Formula  Space group  System  Functional  Remark  Result
model native oxide of Cu: Cu$_{2}$O(100), bridging OH coverage 5.6 per nm²  -  trichloro(cyclopentadienyl)hafnium adsorbed, surface cell area 1.43 nm²  transition-state theory on optB88-vdW//r2SCAN+rVV10  not checked against measurements; includes a rearrangement of the surface  E$_{a}$(molecular desorption, 250 °C) in the Arrhenius rate law 1.15 eV; log10(k$_{des}$/s⁻¹) for molecular desorption at 150 °C 4.6; log10(k$_{des}$/s⁻¹) for molecular desorption at 250 °C 7.3; log10(k$_{des}$/s⁻¹) for molecular desorption at 350 °C 9.1; log10(k$_{des}$/s⁻¹) for molecular desorption at 450 °C 10.3
InGaZnO$_{4}$  P2/m  zinc–silicon complex (Zn$_{\mathrm{Ga}}$–Si$_{\mathrm{Ga}}$), Ga and Zn ordered in rows, charge +1, spin 1/2, about C1 symmetry, nucleus: O with 1 Ga at 1.94 Å and 2 Zn at 2.06 to 2.15 Å, with the most spin  r2SCAN on HSE06 geometries  in a test radical the isotropic part was over 25% off the all-electron value  ¹⁷O Fermi contact term -75.5 MHz; b(¹⁷O) in A∥ = a + 2b -88.7 MHz
the aqueous cleavage of the Ti-N bond of Ti(OH)3-NH2 (a cluster model of the oxidised surface of a nitride of Ti) by F⁻  -  3 further explicit waters, etchant at 1 mol/L, a path on which the metal first binds the new group  ωB97M-V/SMD//B3LYP-D4  this method missed its lab check; the metal has fewer neighbors than in many solids, so may react far more easily than its film; the metal may hold too few waters; ωB97M-V's barriers on metals are below measured ones  Gibbs free energy of activation ΔG‡ at 25 °C for the greatest climb from the reactants or any previously reached minimum 23.4 kJ mol⁻¹; common logarithm of the transition-state theory (TST) rate per bond per second in 1 molar etchant at 25 °C 8.7
free-standing HfO$_{2}$ slab (parent phase: polar orthorhombic Pca21, orientation: (001), cation layers: 2)  -  polar along c, both faces bare and identified by their as-cleaved polarity  PBEsol on r2SCAN+rVV10 geometries  not checked against measurements  relative energy of the parent bulk polymorph, referenced to bulk monoclinic P21/c 60.0 meV per cation
single Ru adatom on Mo(110)-(2×1)-O with 0.5 ML of O in threefold hollow sites  -  -  RPBE  the same calculation in r2SCAN+rVV10 missed its lab check on barriers; a lower site may have been missed; the adatom is metastable, as it's lower once it enters or rearranges the surface; it may sink or react before it hops  E$_{d}$ (hopping, easiest direction) 0.895 eV; hopping diffusion barrier along the second easiest direction 1.160 eV
substrate-free alpha-Al$_{2}$O$_{3}$ film (R$\bar{3}$c corundum) with (10$\bar{1}$0) orientation and 9 layers of cations  -  indices in the a, b, c = 4.8, 4.8, 13.0 Å setting, adsorbate-free  r2SCAN+rVV10  not checked against measurements; the k-mesh can miss a band edge  average ionization potential of the two surfaces 7.22 eV; EA (average of both surfaces) 2.68 eV; calculated band gap (counting any surface states) 4.55 eV
single Ru adatom at the triangular-microfacet B-type step edge of Ru(0001), In-substituted at every third edge site  -  -  transition-state theory on r2SCAN+rVV10 with PBEsol's prefactor  this method missed its lab check on barriers; the adatom is metastable, as it's lower once it enters or rearranges the surface; functionals disagree on its spin; the slab's magnetism may be an artefact; the added element's arrangement is assumed; the prefactor is assumed, and may be tenfold off  exchange rate per path for step descent at 25 °C 6.1e+06 s⁻¹; exchange rate per path for step descent at 100 °C 8.7e+07 s⁻¹; exchange rate per path for step descent at 250 °C 1.8e+09 s⁻¹; exchange rate per path for step descent at 400 °C 9.7e+09 s⁻¹
reaction Ni(EtCp)2* → Ni(EtCp)* + (EtCp)* on Ni-terminated δ-Ni2Si(100) (axes b < a < c)  -  -  RPBE//rev-vdW-DF2  this method puts whole depositions too far uphill  reaction energy at infinite separation of the adsorbed species -1.74 eV
AlMe3 adsorbed on amorphous SiO2 with 4.1 Si-CH3 per nm²  -  coverage 0.69 per nm², intact  HSE06-D3//r2SCAN+rVV10  not checked against measurements; one small patch, and a learned potential made the glass; counts from the monomer, though the vapour can be largely dimers; at best metastable, as a reacted form is lower in r2SCAN+rVV10  E$_{ad}$ (negative values indicate attraction to the surface) -0.85 eV
gas-phase reaction Ti(OMe)3(OEt) → Ti(OMe)3 + OEt  -  -  r2SCAN-D4//PBE0-D3(BJ)  not checked against measurements  DH_298 (bond dissociation enthalpy) 393.8 kJ mol⁻¹
the gas-phase reaction CH3CHCHC(CH3)O → CH3C(O)CHCHCH2 + H  -  -  a collision-limit estimate on CCSD(T)//PBE0-D3(BJ) with Lindemann falloff  not checked against measurements  log10(k$_{max}$ / s⁻¹) at 300 °C in 100 Pa N$_{2}$, with k$_{max}$ an upper bound on the rate constant -15.8
gaseous SnHEt2  -  name: diethylhydridotin  binary-encounter-Bethe (BEB) theory on Hartree-Fock orbitals with an ωB97M-V threshold  not checked against measurements  Maxwell-averaged electron ionisation rate coefficient ⟨σv⟩ at T$_{e}$ = 2 eV 8.2e-16 m³/s; Maxwell-averaged electron ionisation rate coefficient ⟨σv⟩ at T$_{e}$ = 3 eV 4.9e-15 m³/s; Maxwell-averaged electron ionisation rate coefficient ⟨σv⟩ at T$_{e}$ = 5 eV 2.6e-14 m³/s; Maxwell-averaged electron ionisation rate coefficient ⟨σv⟩ at T$_{e}$ = 10 eV 1.2e-13 m³/s
bare C54-phase TiSi$_{2}$(001)  -  surface Ti atom (bonded to 7 Si, and to O of the adsorbate; level with the adsorbate-free surface's top heavy atom; one of 2 alike) beside reacted H2O2 (split into OH (on Ti) and OH (on Si and Ti)), adsorption density 0.64 nm⁻²  RPBE ΔSCF on r2SCAN+rVV10 geometries  its lab check passed, but had no case like this; the thin slab distorts; the surface is metastable, as it has a lower form; its calibration, in a metal, may not carry over; other products may be lower  Ti 2p3/2 core-electron binding energy (CEBE) from E$_{F}$ on a scale anchored to one measured line 454.05 eV
an O vacancy in amorphous In-Ga-Zn oxide (In:Ga:Zn = 2:1:3)  -  162-atom sample no. 2, Fermi level at the conduction band minimum, against ½O2  HSE06 (relaxed in HSE06)  a learned potential made the glass; not checked against measurements; the highest saddle's energy is only estimated; corrected for the glass's own relaxation  E$_{f}$ + E$_{m}$ (lowest formation energy, long-range migration barrier), q = +2 2.73 eV
pristine (10$\bar{1}$0) facet of β-phase Si$_{3}$N$_{4}$  -  etch step HF(g) → F (on 1 Si) + H (on 1 N), with the surface's N-Si parted (HF splitting its H-F bond, starting over Si and N), cell area 1.32 nm²  transition-state theory on HSE06-D3(BJ)//r2SCAN+rVV10  not checked against measurements  log10 of the elementary-step rate constant in s⁻¹ from the adsorbed state at T = 25 °C 11.7; log10 of the elementary-step rate constant in s⁻¹ from the adsorbed state at T = 250 °C 12.0; log10 of the elementary-step rate constant in s⁻¹ from the adsorbed state at T = 600 °C 12.1
isolated neutral Sb–Sb diatomic system  -  lowest-energy electronic solution found, classical scattering integral over the repulsive part of the pair potential, energy as E$_{CM}$  scalar-relativistic CCSD(T)  not checked against measurements  momentum-transfer cross section at 100 eV 5.66 Å²; momentum-transfer cross section at 300 eV 3.69 Å²
Li2RhIn  F-43m  -  r²SCAN  -  lattice parameter a 6.265 Å
an As dangling bond (backed by one Al, one Ga and one In) with added Cl near the interface of Al2O3 on As-terminated In0.5Ga0.5As(001)  -  0.8 Å into the In0.5Ga0.5As from interface 2, the lower As-terminated (001) face of In0.5Ga0.5As against Al2O3  HSE  one site in one model; the site was built around H, so may be tight; a lower structure may be missing; the passivant doesn't stay bonded at the defect; includes a wider rearrangement of the stack; the defect moves or rebonds away from this site; not checked against measurements  BE w.r.t. free Cl atom (positive = bound, E$_{F}$ at In$_{0.5}$Ga$_{0.5}$As CB edge) 3.07 eV
gas-phase reaction TaF4(NHMe) → TaHF4 + HN=CH2  -  -  CCSD(T)//PBE0-D3(BJ)  not checked against measurements  reaction enthalpy change, ΔH$_{rxn}$ (298 K) 231.7 kJ mol⁻¹
a 4-layer stack of MoS2 in AbA BcB AbA BaB stacking  -  sites lettered from the bottom, anions in capitals  rev-vdW-DF2  not checked against measurements  vertical distance between the adjacent surface atomic planes of layers 1 and 2, counted from the bottom 3.018 Å; vertical distance between the adjacent surface atomic planes of layers 2 and 3, counted from the bottom 3.017 Å; vertical distance between the adjacent surface atomic planes of layers 3 and 4, counted from the bottom 3.041 Å
ScGe  Cmcm  -  r²SCAN  not checked against measurements  a-axis ρ₀λ figure of merit in the constant-mean-free-path approximation 50.4 ×10⁻¹⁶ Ω m²; resistivity–mean free path product for transport along b, constant-λ approximation 29.5 ×10⁻¹⁶ Ω m²; resistivity–mean free path product for transport along c, constant-λ approximation 7.40 ×10⁻¹⁶ Ω m²; ρλ averaged over directions at constant λ 15.9 ×10⁻¹⁶ Ω m²
w-AlN  -  single-domain (0001) epitaxial film, +1% in-plane biaxial strain  r2SCAN+rVV10  not checked against measurements  piezoelectric strain coefficient d$_{33}$,f of a clamped thin film, normal to the film plane 4.78 pm/V
reaction Ir(hfac)* + O* → Ir(CF3C(O)CC(CF3)O)* + OH* on Ir(111)  -  hfac: hexafluoroacetylacetonate  rev-vdW-DF2  the barrier may be too low, as DFT didn't follow the whole path  transition-state C–H bond length for the bond being broken 1.59 Å; r(H···O) of the newly forming bond in the transition structure 1.11 Å; rigid-slab imaginary frequency at the first-order saddle point, given as a positive number 499 cm-1; q$_{ads}$(TS), net Bader charge -0.78 e; zero-point vibrational energy correction to the forward reaction barrier -0.18 eV
cubic zinc-blende GaN with 8.33% of the cations substituted by Lu  -  zero stress, one Ga$_{44}$Lu$_{4}$N$_{48}$ special quasirandom structure (SQS)  GGA-PBEsol  not checked against measurements  lattice parameter a 4.547 Å